First-principles data

r2SCAN+D3(BJ) run on Li3Bi (P63/mmc), (0001) surface, 17.0 Å film finished: computed energy gap = 1.0 eV [experimental value: bulk Li3Bi (Fm-3m): band gap 0.7 eV (thermal gap)]
r²SCAN run on InGaAs2 (Pmn21), (100) surface, 8.3 Å film finished: E_surf = 0.5 J/m²
GGA-PBE run on CSi7Ta8 (Fm-3m) finished: electronic density of states near the Fermi level (within about 0.4 eV) = 0.489 states/eV per atom, ΔE_mix vs. Fm-3m TaC and Fm-3m TaSi = 29.85 meV per atom
LDA run on S2Se2SnZr (Pm), two-dimensional (2D) nanosheet, 2 layers finished: electronic density of states near the Fermi level (within about 0.2 eV) = 0.188 states/eV per atom
GGA-PBE run on cubic Laves phase lanthanum dialuminide (Fd-3m) finished: density = 4.742 g/cm3, average nearest-neighbor distance ⟨dNN⟩ = 3.045 Å, unit cell dimension a = 8.145 Å, mean nearest-neighbour (NN) distance of aluminum for a coordination number of 6 = 2.880 Å [experimental value: density 4.74 g/cm³ (X-ray density), a = 8.145 Å (C15 Cu2Mg type)]
MACE-MPA-0 (machine-learned potential) run on C2HfTi (P4/mmm), neutral Ti antisite on the Hf site, 32-atom cell, from the pure elements finished: E_f = 0.3 eV
GGA-PBE run on CaGa2GeTe (P63mc) finished: E_form = -0.5 eV/atom
HSE06@PBE run on AlAuSe2 (Pmn21), two-dimensional (2D) nanosheet, 4 layers finished: computed smallest valence-to-conduction band gap at the same k-point = 1.053 eV